DFT results

LiBaTeF (P4/nmm, tetragonal), (102) slab
functional: r2SCAN+rVV10
ionisation potential from a semi-local functional: 4.56 eV
electron affinity at the semilocal level: 1.52 eV

Ti3MoGe4Sb4 (C2/m, monoclinic)
functional: DFT (r2SCAN)
ΔH_f: -0.36 eV atom⁻¹

Cs5La12Ga18Ge10 (Pmm2, orthorhombic)
functional: r2SCAN+rVV10
percentage area of the main crystallographic form in the equilibrium habit: 85 %
equilibrium morphology flatness: 8.69

GeH6C2P2O6 (P63, hexagonal)
functional: r2SCAN+rVV10
V/N: 11.2 Å³ per atom

Ti18Al5Sn7N9 (Cm)
functional: DFT (r2SCAN)
incompressibility: 144 GPa

K2SrB3CN2 (C2, monoclinic)
functional: RPA on RPBE's orbitals, for r2SCAN+rVV10's lowest face
surface energy in the random phase approximation: 0.25 J/m2

Na2Ti3O7 (P21/m)
functional: hybrid DFT (HSE06)
theoretical minimum vertical gap between the valence and conduction bands: 4.85 eV
expt.: optical gap = 3.7 eV (pristine, undoped, UV-vis diffuse reflectance)

Co4GeP3 (P21/m, monoclinic), (100) slab
functional: RPBE
DFT-RPBE adsorption energy E_ads of H: -0.21 eV